First-principles data

Formula & Space group & Theory & Result \\
\hline
Ti2Ir5ZnB2 & P4/mbm & r²SCAN & quadrupole coupling size (Zn) 4.40 MHz; highest NQR line (Zn) 1.32 MHz; field gradient Vzz (B) 0.40 ×10²¹ V/m²; field gradient's asymmetry (B) 0.80; quadrupole coupling size (B) 0.396 MHz; highest NQR line (B) 0.218 MHz \\
HfTi$_{4}$In$_{3}$ & P4/mmm & r²SCAN & quadrupole coupling size (Ti) 18.3 MHz; highest NQR line (Ti) 3.92 MHz \\
Rb$_{2}$RuO$_{2}$F$_{4}$ & C2/m & r²SCAN & quadrupole coupling size (Ru) 149 MHz; highest NQR line (Ru) 44.8 MHz; field gradient Vzz (O) -8.07 ×10²¹ V/m²; field gradient's asymmetry (O) 0.02; quadrupole coupling size (O) 5.00 MHz; highest NQR line (O) 1.50 MHz \\
MgCoO3 & Pnma & r2SCAN+U & quadrupole coupling size (Co) 139 MHz; highest NQR line (Co) 29.4 MHz \\
La$_{2}$Co$_{2}$Ga$_{2}$N & C2/m & r²SCAN & quadrupole coupling size (Co) 24.2 MHz; highest NQR line (Co) 5.04 MHz; field gradient Vzz (Ga) 6.46 ×10²¹ V/m²; field gradient's asymmetry (Ga) 0.78; quadrupole coupling size (Ga) 26.7 MHz; highest NQR line (Ga) 14.6 MHz \\
Sr$_{2}$CaBr$_{6}$ & P4$_{2}$/mnm & r2SCAN+rVV10 & quadrupole coupling size (Ca) 0.564 MHz; highest NQR line (Ca) 0.118 MHz \\
KOsBr6 & R-3m & r2SCAN+rVV10 & quadrupole coupling size (Br) 303 MHz; highest NQR line (Br) 152 MHz \\
Ti5NbBi2 & P-4m2 & r²SCAN & quadrupole coupling size (Bi) 22.7 MHz; highest NQR line (Bi) 3.79 MHz \\
CsCu2Sc3Te6 & C2/m & r2SCAN+rVV10 & quadrupole coupling size (Cu) 6.60 MHz; highest NQR line (Cu) 3.56 MHz \\
BaIn$_{2}$Sn$_{6}$ & Immm & r²SCAN & quadrupole coupling size (In) 56.6 MHz; highest NQR line (In) 9.14 MHz \\
CsBiBe$_{2}$Cl$_{8}$ & R-3 & r2SCAN+rVV10 & quadrupole coupling size (Bi) 4.12 MHz; highest NQR line (Bi) 0.687 MHz; field gradient Vzz (Be) -0.40 ×10²¹ V/m²; field gradient's asymmetry (Be) 0.00; quadrupole coupling size (Be) 0.506 MHz; highest NQR line (Be) 0.253 MHz \\
Ni$_{4}$CuSb & C2/m & r²SCAN & quadrupole coupling size (Sb) 96.6 MHz; highest NQR line (Sb) 27.9 MHz \\
Cs$_{2}$MgSiS$_{4}$ & Fddd & r2SCAN+rVV10 & quadrupole coupling size (Mg) 4.94 MHz; highest NQR line (Mg) 1.47 MHz; field gradient Vzz (Si) -0.21 ×10²¹ V/m²; field gradient's asymmetry (Si) 0.48; field gradient Vzz (S) 10.5 ×10²¹ V/m²; field gradient's asymmetry (S) 0.20 \\
MnIn2AlSe6 & C2/c & r2SCAN+rVV10 & quadrupole coupling size (In) 124 MHz; highest NQR line (In) 19.5 MHz; field gradient Vzz (Al) 0.17 ×10²¹ V/m²; field gradient's asymmetry (Al) 0.59; quadrupole coupling size (Al) 0.590 MHz; highest NQR line (Al) 0.167 MHz \\
Sr$_{2}$Ca$_{2}$Au$_{3}$ & R-3m & r²SCAN & quadrupole coupling size (Ca) 1.23 MHz; highest NQR line (Ca) 0.264 MHz \\
Ba$_{2}$Sr$_{3}$As$_{3}$ & P6$_{3}$/mcm & r2SCAN+rVV10 & quadrupole coupling size (Sr) 56.2 MHz; highest NQR line (Sr) 9.05 MHz; field gradient Vzz (As) 5.41 ×10²¹ V/m²; field gradient's asymmetry (As) 0.80; quadrupole coupling size (As) 40.7 MHz; highest NQR line (As) 22.4 MHz \\
MnNiAs & Pnma & r²SCAN & quadrupole coupling size (Ni) 5.35 MHz; highest NQR line (Ni) 2.68 MHz; field gradient Vzz (As) 2.86 ×10²¹ V/m²; field gradient's asymmetry (As) 0.20; quadrupole coupling size (As) 21.5 MHz; highest NQR line (As) 10.8 MHz \\
CaNpTiO$_{6}$ & P-31c & r2SCAN+U & quadrupole coupling size (Ti) 8.81 MHz; highest NQR line (Ti) 1.89 MHz; field gradient Vzz (O) -2.63 ×10²¹ V/m²; field gradient's asymmetry (O) 0.64; quadrupole coupling size (O) 1.63 MHz; highest NQR line (O) 0.458 MHz \\
Au$_{4}$ZnBi & P4/mmm & r²SCAN & quadrupole coupling size (Bi) 199 MHz; highest NQR line (Bi) 33.2 MHz \\
La$_{2}$Pd$_{4}$In$_{5}$ & Fmmm & r²SCAN & quadrupole coupling size (Pd) 57.4 MHz; highest NQR line (Pd) 16.7 MHz \\
RuCuAl2 & Cmme & r²SCAN & quadrupole coupling size (Cu) 10.4 MHz; highest NQR line (Cu) 5.33 MHz \\
CsCaPdF$_{6}$ & Imma & r²SCAN & quadrupole coupling size (Ca) 5.20 MHz; highest NQR line (Ca) 1.09 MHz \\
Rb2KGdI6 & C2 & r2SCAN+rVV10 & quadrupole coupling size (Gd) 75.9 MHz; highest NQR line (Gd) 41.6 MHz \\
YRh$_{3}$Cu$_{2}$ & P6/mmm & r²SCAN & quadrupole coupling size (Cu) 18.3 MHz; highest NQR line (Cu) 9.17 MHz \\